At the DFT-LDA level, Ir8Te3S9 (P1, No. 1) (remark: doubtful: it includes the strain energy of another functional's geometry) shows an Ir2S3–Ir2Te3 mixing energy (Pbcn endmembers as reference) of 153.8 meV per atom.